Computed values

rev-vdW-DF2//r2SCAN+rVV10 gives the reaction O-GaEt2* + NH3 → O-GaEt(NH2)* + C2H6 (co-reactant's ligand exchange; following O-H* + GaEt3 → O-GaEt2* + C2H6; the grafted Ga is bonded to one O and one OH of the surface) on alpha-cristobalite SiO2 (101) surface, single silanol coverage 4.9 /nm² (periodic surface cell, 1.63 nm²) (remark: not checked against measurements) a reactant adsorption energy (negative if bound) of -0.92 eV, an energy of reaction between isolated reactants and isolated products of -0.40 eV, a reaction energy ΔE, separated reactants → separated products, at the most favorable site found of -0.78 eV, a pre-desorption reaction energy, from separated reactants to adsorbed products of -0.65 eV and a desorption energy of the volatile product of 0.25 eV.
HSE06-D3(BJ)//r2SCAN+rVV10 with a ωB97M-V cluster correction gives the etch step (*Ge)2SiCl2 + HCl(g) → (*Ge)SiCl3 + *GeH (HCl breaking the Si-Ge back bond; once the site has reacted with 1 Cl2; Ge in place of two of the site's Si neighbours) on Cl-terminated Si(100)-(2×1), one Cl per dimer atom (1.18 nm^2 surface supercell) (remark: not checked against measurements; includes the strain of a crowded layer) a reactant adsorption energy before reaction (negative means binding) of -0.17 eV and an energy change from the separated reactants to the product of -0.09 eV.